{"formula": "Cr3Fe4 (1 0 0)", "sg": "C2/m", "case": "8.3-Å-thick slab", "xc": "PBEsol", "remark": "doubtful", "E_surf [J/m²]": 3.71}
{"formula": "fct iron platinum (1 0 1)", "case": "4.4-Å-thick slab", "xc": "PBE", "total magnetic moment per atom [μ_B/atom]": 1.81}
{"formula": "zinc monosulfide", "sg": "Imm2", "case": "P_S center, 25% P doping, +0.75% biaxial strain in the (110) plane", "xc": "PBEsol", "lattice parameter a [Å]": 3.765, "lattice parameter b [Å]": 3.818, "unit cell dimension c [Å]": 5.399, "avg. dopant–NN distance (4 neighbors) [Å]": 2.305, "relative change in mean atomic volume [%]": -0.087}
{"formula": "VNbO4 (1 1 0)", "sg": "I41md", "case": "7.0-Å-thick slab", "xc": "WC", "remark": "doubtful: it includes the strain energy of another functional's geometry", "E_surf [J/m²]": 1.22}
{"formula": "HfPtSi2 (0 1 0)", "sg": "Pmn21", "case": "17.1-Å-thick slab", "xc": "r²SCAN", "E_vac − E_F [eV]": 3.76}
{"formula": "InGa2AlP3N", "sg": "Pm", "xc": "MACE-MPA-0 (machine-learned potential)", "cell volume per atom [Å³ per atom]": 19.3}
{"formula": "SnGeSeTe (11-20)", "sg": "R3m", "case": "6.4-Å-thick slab", "xc": "HSE06@PBE", "theoretical min. direct gap [eV]": 1.302}
{"formula": "ruthenia", "sg": "P42/mnm", "xc": "PBEsol", "density of states within about 0.4 eV of the Fermi energy [states/eV per atom]": 0.640}
{"formula": "LiScNCl", "sg": "R3m", "xc": "PBEsol", "elastic modulus C44 [GPa]": 20.63, "Poisson's ratio (Hill)": 0.266, "longitudinal acoustic velocity (polycrystalline average) [km/s]": 6.409, "shear sound speed (polycrystalline) [km/s]": 3.619, "Θ_D (elastic) [K]": 499.9}
{"formula": "B3BiAsSb", "sg": "P3m1", "case": "Si_As center, 1 in every 4 substituted", "xc": "SevenNet-l3i5 (machine-learned potential)", "energy of substitution [eV]": 0.60}
{"formula": "Cd2SeS", "sg": "R3m", "xc": "PBE", "cell volume per atom [Å³ per atom]": 27.8}
{"formula": "Al2Cu", "case": "(110) film, about 12 Å thick, with Pt for the outermost Al", "xc": "PBEsol", "average nearest-neighbour interatomic distance [Å]": 2.438, "thickness t measured between outermost atomic centres [Å]": 10.65, "substituent–host NN distance in the slab [Å]": 2.465}